DFT results

Within optB88-vdW on rev-vdW-DF2 geometries, an ordered monolayer of the sulfonic acid C18H38O3S (R-SO3H → RSO3* + ½ H2, R = octadecyl) on bare Cu(100) (5.26 molecules per nm², 2 per cell) (remark: not checked against measurements; noisy by about 0.05 eV) is found to have a work function of the bare surface of 4.83 eV.
Within transition-state theory on optB88-vdW//r²SCAN+rVV10, the reaction N-H* + MoO2Cl2 → N-MoO2Cl* + HCl on AlN(0001), with NH2 on three in four of the top Al atoms and NH3 on the rest (1.00 nm² cell, gas at 10 Pa) (remark: r2SCAN+rVV10 missed its lab check on sticking probabilities; a higher saddle may lie on the way; a lower path may exist; other bonds change too; the adsorbed by-product has given its proton to another atom; the polar slab has an unscreened field; the saddle may be that of another motion) is found to have a log10 of the backward rate constant (s⁻¹) at 250 °C of 3.0.
Within transition-state theory on rev-vdW-DF2//r²SCAN+rVV10, the reaction RuO4 → RuO3* + O* at a full inhibitor layer of butylamine (bound by BuNH2 → C4H10N* + ½ H2; 5.6 per nm²) on bare TiN(100) slab (1.78 nm² cell, gas at 10 Pa) (remark: not checked against measurements; an unconfirmed saddle; its electronic state is in doubt; other bonds change too; the inhibitors move aside, over an unknown barrier; with estimated vibrations) is found to have a log10 of the backward rate constant (s⁻¹) at 250 °C of 11.7 and a log10 of the reaction probability at 250 °C of 0.0.
Within RPBE, interstitial B at the Σ3 (112)[1-10] symmetric tilt grain boundary in L12 Al3Sc (one solute atom per 1.64 nm²) (remark: not checked against measurements) is found to have an interstitial segregation energy from bulk Al<sub>3</sub>Sc at the lowest-energy segregation site (negative if exothermic) of -1.00 eV.
the aqueous equilibrium [PbCl3(H2O)]⁻ + Cl⁻ ⇌ [PbCl4]²⁻ + H2O was studied in PBE0-D3(BJ)/SMD//B3LYP-D4 with 12 explicit outer waters (remark: the same calculation in ωB97M-V/SMD missed its lab check; the method's mean absolute error on like measurements is 2.2 log units; a species may have a lower form), where its base-10 logarithm of the binding constant K at 25 °C equals -1.1.
A Zn atom (bonded to 4 O; 3.41 Å from the defect) at interstitial H (charge -1; as H on metal; nearest metals In at 1.8 Å, Zn at 2.0 Å, Ga at 2.9 Å, Ga at 3.0 Å and Ga at 3.2 Å) in amorphous InGaZnO<sub>4</sub> (a-InGaZnO<sub>4</sub>) was studied in LAK on r²SCAN geometries (remark: such values missed their lab check; a learned potential made the glass; usually not the lowest form at this charge; includes a lasting rearrangement of the glass), where its ⁶⁷Zn quadrupolar coupling constant C_Q equals -18.2 MHz.
substitutional Sb on the B site (Sb_B) in freestanding monolayer h-BN was studied in HSE06 (remark: the conduction band edge is a weakly bound state; a charge is only barely stable; such values missed their lab check), where its acceptor level (0/−1) below E<sub>c</sub> equals 0.09 eV.
Zn-site Hf near the a-HfO<sub>2</sub>/a-InGaZn<sub>4</sub>O<sub>7</sub> interface (2.1 Å into the amorphous InGaZn4O7 from interface 1) was studied in r2SCAN (remark: one site in one model; shallow levels aren't counted), where its most stable charge state over the full E<sub>F</sub> range of the a-InGaZn<sub>4</sub>O<sub>7</sub> bandgap equals 2 e.
the gas-phase reaction SnH3(OtBu) → SnH2 + tBuOH was studied in transition-state theory on r²SCAN-D4//PBE0-D3(BJ) (remark: not checked against measurements), where its log10 of the high-pressure-limit rate constant in s⁻¹ at 200 °C equals -6.2, its log10 of the high-pressure-limit rate constant in s⁻¹ at 300 °C equals -2.8 and its log10 of the high-pressure-limit rate constant in s⁻¹ at 400 °C equals -0.4.
Mg/Ta co-substituted wurtzite AlN with cation-site fractions of 4.17% Mg and 2.08% Ta (stress-free, one quasi-random Al45Mg2TaN48 cell, single domain) was studied in r2SCAN (remark: not checked against measurements), where its piezoelectric constant e<sub>33</sub> equals 1.57 C/m2, its piezoelectric constant e<sub>31</sub> equals -0.58 C/m2, its piezoelectric constant e<sub>15</sub> equals -0.30 C/m2 and its piezoelectric stress constant e<sub>31</sub>,f of a clamped thin film equals -1.06 C/m2.
The etch step (*Ge)SiCl3 + Cl(g) → *Ge• + SiCl4(g) (Cl• breaking the last Si-Ge back bond, from the Si side; once the site has reacted with 2 Cl2; Ge in place of three of the site's Si neighbours) on Si(100)-(2×1) passivated with one Cl per dimer atom (two per dimer) (1.18 nm² cell) was studied in rev-vdW-DF2//r²SCAN+rVV10 (remark: r2SCAN+rVV10 missed its lab check on barriers; a lower path may exist; includes the strain of a crowded layer; semilocal DFT tends to lower or remove radicals' barriers), where its activation barrier relative to the adsorbed state equals 0.37 eV.
the reaction MoCp(CO)2* → Mo(CO)2* + (Cp)* on Mo(111) was studied in rev-vdW-DF2 (remark: DFT didn't follow the whole path), where its stretched Mo-C bond length in the TS geometry (bond breaking) equals 2.29 Å, its abs(ν<sub>imag</sub>) at the TS, rigid slab equals 46 1/cm, its q<sub>ads</sub>(TS), net Bader charge equals -2.04 e and its ZPE correction to the forward barrier equals 0.06 eV.
Within PBE0-D3(BJ)//ωB97X-D3(BJ), the gas-phase dissociative ionization e⁻ + Mo(tBu)Cl5 → MoCl5⁺ + tBu + 2 e⁻ (remark: not checked against measurements; the neutral has a lower form) is found to have a thermochemical onset at 0 K of 9.25 eV.
the bimolecular gas-phase exchange HfCl<sub>4</sub> + SiH(CH<sub>3</sub>)<sub>3</sub> → HfHCl<sub>3</sub> + SiCl(CH<sub>3</sub>)<sub>3</sub> was studied in PW6B95-D3(BJ)//ωB97X-D3(BJ) (remark: not checked against measurements), where its singlet TS enthalpy relative to isolated reactants (T = 298 K) equals 86.3 kJ/mol.
OH⁻-mediated Si–O bond scission in the SiO<sub>2</sub> model cluster Si(OH)<sub>3</sub>-OSiH<sub>3</sub> in water (4 further explicit waters, etchant at 1 mol/L, associative path) was studied in PBE0-D3(BJ)/SMD//B3LYP-D4 (remark: this method missed its lab check), where its ΔG<sub>RC</sub> relative to isolated reactants (T = 25 °C) equals -24.8 kJ/mol, its G(TS1) − G(separated reactants) for Si–O bond formation with H transfer at 25 °C equals 45.1 kJ/mol, its free energy of the adduct intermediate relative to the isolated reactants at 25 °C equals 10.2 kJ/mol, its Gibbs energy of the Si–O cleavage transition state (TS2) at 25 °C measured from the reactants at infinite separation equals 32.6 kJ/mol and its Gibbs free energy change from the separated reactants to the product complex at 25 °C equals -22.6 kJ/mol.
Within transition-state theory on HSE06-D3(BJ)//r²SCAN+rVV10, the reaction APTES → C9H22NO3Si* + H* (by N-H scission, opening one of the surface's Si-O bonds; APTES = (3-aminopropyl)triethoxysilane) on amorphous SiO<sub>2</sub> with a methylated surface, used as a model of SiOCH, having 2.8 Si-CH<sub>3</sub> and 1.4 OH per square nanometer (1.45 nm² cell, gas at 10 Pa) (remark: r2SCAN+rVV10 missed its lab check on sticking probabilities; one patch of a glass that a learned potential made; the slab may have a lower form; with estimated vibrations) is found to have a log10[k(250 °C)/s⁻¹] for the adsorbed precursor state reacting of -1.2.
Ti<sub>2</sub>AlN (P6<sub>3</sub>/mmc) (r2SCAN structure) was studied in r²SCAN + Boltzmann transport with a constant mean free path (remark: not checked against measurements), where its orbital magnetoresistance with the field perpendicular to the current (three-axis average, field × mean free path = 100 T nm) equals 1.0 %, its orbital magnetoresistance with the field perpendicular to the current (three-axis average, field × mean free path = 1000 T nm) equals 33 %, its longitudinal orbital magnetoresistance Δρ/ρ at Bℓ = 100 T nm, averaged over three axes equals 0.41 % and its longitudinal orbital magnetoresistance Δρ/ρ at Bℓ = 1000 T nm, averaged over three axes equals 11 %.
Within ωB97X-D3(BJ), gaseous SnFI3⁻ (doublet, anion of: fluorotriiodotin) is found to have a r(Sn-F) of 1.953 Å, a shortest center-to-ligand Sn-I distance of 2.796 Å, a maximum Sn–I distance (central atom to ligand) of 2.808 Å, a θ(F–Sn–I) of 96 °, an I-Sn-I bond angle (min.) of 117 ° and a largest iodine–tin–iodine bond angle of 121 °.
the reaction Al(CH3)2ClI* → Al(CH3)ClI* + CH3* on Al-terminated θ-CuAl2(001) was studied in harmonic transition-state theory on rev-vdW-DF2 (remark: this method missed its lab check on barriers), where its log10 k<sub>fwd</sub> (s⁻¹) at 200 °C equals 9.7, its log10 k<sub>fwd</sub> (s⁻¹) at 300 °C equals 10.0, its log10 k<sub>fwd</sub> (s⁻¹) at 400 °C equals 10.3 and its log10 of the reverse rate constant in s⁻¹ at 300 °C, per site at unit coverages equals 7.4.
Strontium on the silicon site in 4H-silicon carbide (4H polytype, quasi-cubic (k) Si site, charge -2, no free-carrier scattering, 1e20 defects/cm³, 300 K, relaxation-time approximation) was studied in r²SCAN + T-matrix and Boltzmann transport (remark: this method missed its lab check on dopants that give free carriers; the defect's scattering is probably a little low; may not be converged in the phonon mesh), where its frequency below which phonons carry 50% of the heat equals 2.6 THz and its phonon MFP at 50% thermal conductivity accumulation equals 250 nm.
Within r2SCAN, a Ga atom (bonded to 4 O; 3.47 Å from the defect) at interstitial H (charge -1; as a hydroxyl; nearest metals Zn at 2.4 Å, In at 2.7 Å, In at 2.8 Å, Ga at 2.9 Å and In at 3.1 Å) in amorphous 2:2:1 indium-gallium-zinc oxide (remark: not checked against measurements; a learned potential made the glass; metals trap two of the electrons, and in HSE06 such forms are almost never as stable as charge +1; without the cell's charged background, about 0.2 eV higher per unit of positive charge; with the core hole its sign may differ) is found to have an initial-state contribution to the Ga 1s binding energy shift from the average over Ga atoms in the defect-free film of -0.25 eV and a defect-induced initial-state shift in the Ga 1s binding energy of the same atom of -0.04 eV.
O<sub>2</sub> on Cp-precovered Ru(0001) (1.3 Cp/nm²) (1.59 nm² cell) was studied in rev-vdW-DF2 (remark: this method missed its lab check on clean surfaces; an adsorbed state may be short-lived; it may split as it lands), where its adsorbate binding energy (negative = attractive) equals -2.37 eV.
Within r²SCAN+rVV10, H2O adsorbed on a full inhibitor layer of butanethiol (bound by BuSH → C4H9* + S* + ½ H2; 2.7 per nm²) on clean W(110) (1.48 nm² cell) (remark: includes a rearrangement of the surface) is found to have a shortest O–W distance between the molecule and the surface (O in the molecule, W in the surface) of 2.34 Å and a net QTAIM (Bader) charge of the adsorbed species of -0.02 e.
Within B2GP-PLYP-D3(BJ)//ωB97X-D3(BJ), the gas-phase dissociation PtHMe3 → PtMe3 + H (remark: not checked against measurements) is found to have a ΔE<sub>diss</sub>(0 K) of 2.31 eV.